Simulation summary

Task: estimate the r2SCAN with semicore states result for an O atom (bonded to 1 In and 3 Zn at 1.99 to 2.25 Å) in In-Ga-Zn oxide (amorphous, 5:1:6 metal atomic ratio) (quenched sample no. 4, free of defects) (remark: such values missed their lab check; a learned potential made the glass).
Answer: ¹⁷O quadrupole coupling constant (C_Q) -1.30 MHz

Task: estimate the HSE06 on r2SCAN geometries result for an O atom (bonded to 1 In and 3 Zn at 1.96 to 2.35 Å) in In-Ga-Zn oxide (amorphous, 4:1:1 metal atomic ratio) (quenched sample no. 3, free of defects) (remark: such values missed their lab check; a learned potential made the glass).
Answer: ¹⁷O quadrupole coupling constant (C_Q) 1.81 MHz

Task: estimate the r2SCAN meta-GGA result for an O atom (bonded to 1 In, 1 Ga and 1 Zn; 3.21 Å from the defect) (the higher in coupling of 2 such) at an O vacancy (charge +2; the missing O was bonded to 2 Ga and 1 Zn; nearest metals Ga at 2.3 Å, Zn at 2.7 Å, Ga at 3.2 Å, Ga at 3.4 Å and Zn at 3.5 Å) in In-Ga-Zn oxide (amorphous, 1:3:2 metal atomic ratio) (remark: such values missed their lab check; a learned potential made the glass).
Answer: ¹⁷O quadrupole coupling constant (C_Q) 6.38 MHz and asymmetry ηQ of the quadrupole coupling tensor 0.33

Q: What does HSE06 on r2SCAN geometries give for an O atom (bonded to 4 In at 2.11 to 2.21 Å) (the lower in coupling of 2 such) in amorphous-phase In2O3 (quenched sample no. 2, free of defects) (remark: such values missed their lab check; a learned potential made the glass; the sign means little, as η is near 1)?
A: The ¹⁷O quadrupole coupling constant (C_Q) is 1.32 MHz.

Q: What does HSE06 on r2SCAN geometries give for an O atom (bonded to 2 Ga and 1 Zn at 1.83 to 1.96 Å) in amorphous gallium zinc oxide with an atomic Ga:Zn ratio of 2:1 (quenched sample no. 1, free of defects) (remark: such values missed their lab check; a learned potential made the glass)?
A: The ¹⁷O quadrupole coupling constant (C_Q) is 6.69 MHz.

Task: estimate the HSE06 on r2SCAN geometries result for an O atom (bonded to 3 In at 2.09 to 2.15 Å) in In-Ga-Zn oxide (amorphous, 3:1:2 metal atomic ratio) (quenched sample no. 6, free of defects) (remark: such values missed their lab check; a learned potential made the glass).
Answer: ¹⁷O quadrupole coupling constant (C_Q) 5.55 MHz

Q: What does HSE06 on r2SCAN geometries give for an O atom (bonded to 4 In at 2.05 to 2.21 Å) in amorphous In-Zn oxide (In:Zn = 5:1) (defect-free, quenched sample 1) (remark: such values missed their lab check; a learned potential made the glass)?
A: The ¹⁷O quadrupole coupling constant (C_Q) is -1.53 MHz.

Task: estimate the r2SCAN meta-GGA result for an O atom (bonded to 4 Zn; 2.81 Å from the defect) at an O vacancy holding one H (charge +1; as H on metal; the missing O was bonded to 2 In and 2 Zn; nearest metals Zn at 1.7 Å, In at 2.5 Å, In at 2.7 Å, Zn at 2.8 Å and Ga at 3.1 Å) in In-Ga-Zn oxide (amorphous, 5:1:3 metal atomic ratio) (remark: such values missed their lab check; a learned potential made the glass; includes a lasting rearrangement of the glass).
Answer: ¹⁷O quadrupole coupling constant (C_Q) 2.37 MHz and asymmetry ηQ of the quadrupole coupling tensor 0.21

Task: estimate the r2SCAN meta-GGA result for an O atom (bonded to 4 Zn; 3.50 Å from the defect) at interstitial H (charge -1; as H on metal; nearest metals In at 1.8 Å, In at 2.0 Å, Zn at 3.0 Å, Zn at 3.0 Å and Zn at 3.2 Å) in In-Ga-Zn oxide (amorphous, 1:1:4 metal atomic ratio) (remark: such values missed their lab check; a learned potential made the glass; usually not the lowest form at this charge; includes a lasting rearrangement of the glass).
Answer: ¹⁷O quadrupole coupling constant (C_Q) 0.89 MHz and asymmetry ηQ of the quadrupole coupling tensor 0.24

Task: estimate the HSE06 on r2SCAN geometries result for an O atom (bonded to 1 In, 1 Ga and 2 Zn; 3.28 Å from the defect) at an O vacancy (charge +2; the missing O was bonded to 1 In and 3 Zn; nearest metals Zn at 2.2 Å, In at 2.4 Å, Zn at 2.8 Å, Ga at 3.0 Å and Zn at 3.0 Å) in In-Ga-Zn oxide (amorphous, 1:3:6 metal atomic ratio) (remark: such values missed their lab check; a learned potential made the glass).
Answer: ¹⁷O quadrupole coupling constant (C_Q) 1.73 MHz

Task: estimate the LAK on r2SCAN geometries result for an O atom (bonded to 1 In, 1 Ga and 1 Zn; to 2 In and 1 Zn without the defect; 2.48 Å from the defect) at an O vacancy holding one H (charge -1; as H on metal; the missing O was bonded to 1 In and 2 Ga; nearest metals Ga at 1.8 Å, In at 2.1 Å, Ga at 2.7 Å, In at 3.2 Å and Zn at 3.3 Å) in In-Ga-Zn oxide (amorphous, 2:1:1 metal atomic ratio) (remark: such values missed their lab check; a learned potential made the glass; it may ionize in a larger cell; metals trap two of the electrons, and in HSE06 such forms are almost never as stable as charge +1; includes a lasting rearrangement of the glass).
Answer: ¹⁷O quadrupole coupling constant (C_Q) -3.36 MHz

Q: What does HSE06 on r2SCAN geometries give for an O atom (bonded to 3 In and 1 Ga; 3.99 Å from the defect) at interstitial H (charge -1; as a hydroxyl; nearest metals Ga at 2.4 Å, In at 2.5 Å, In at 2.7 Å, In at 2.9 Å and In at 3.1 Å) in amorphous InGaZnO4 (remark: such values missed their lab check; a learned potential made the glass; metals trap two of the electrons, and in HSE06 such forms are almost never as stable as charge +1; includes a lasting rearrangement of the glass)?
A: The ¹⁷O quadrupole coupling constant (C_Q) is 2.64 MHz.

Task: estimate the HSE06 on r2SCAN geometries result for an O atom (bonded to 2 In and 2 Zn; 2.98 Å from the defect) at an O vacancy (charge +2; the missing O was bonded to 2 In and 1 Zn; nearest metals In at 2.0 Å, In at 2.1 Å, Zn at 2.8 Å, Zn at 3.3 Å and Zn at 3.5 Å) in amorphous indium zinc oxide with an atomic In:Zn ratio of 1:1 (remark: such values missed their lab check; a learned potential made the glass).
Answer: ¹⁷O quadrupole coupling constant (C_Q) -2.27 MHz

Q: What does r2SCAN meta-GGA give for an O atom (bonded to 1 In and 3 Zn; 3.23 Å from the defect) at an O vacancy (charge 0; the missing O was bonded to 2 In and 2 Zn; nearest metals In at 1.7 Å, Zn at 2.2 Å, In at 2.4 Å, Zn at 2.6 Å and Zn at 3.3 Å) in amorphous indium zinc oxide with an atomic In:Zn ratio of 2:1 (remark: such values missed their lab check; a learned potential made the glass)?
A: The ¹⁷O quadrupole coupling constant (C_Q) is -1.62 MHz and the asymmetry ηQ of the quadrupole coupling tensor is 0.40.

Task: estimate the HSE06 on r2SCAN geometries result for an O atom (bonded to 2 In, 1 Ga and 1 Zn; 3.99 Å from the defect) at interstitial H (charge +1; as a hydroxyl; nearest metals Zn at 2.5 Å, Zn at 2.6 Å, Zn at 2.6 Å, Zn at 2.9 Å and Zn at 3.0 Å) in In-Ga-Zn oxide (amorphous, 1:1:2 metal atomic ratio) (remark: such values missed their lab check; a learned potential made the glass; includes a lasting rearrangement of the glass).
Answer: ¹⁷O quadrupole coupling constant (C_Q) 2.22 MHz

Task: estimate the HSE06 on r2SCAN geometries result for an O atom (bonded to 3 Ga at 1.86 to 1.91 Å) in In-Ga-Zn oxide (amorphous, 2:3:1 metal atomic ratio) (quenched sample no. 1, free of defects) (remark: such values missed their lab check; a learned potential made the glass).
Answer: ¹⁷O quadrupole coupling constant (C_Q) 5.30 MHz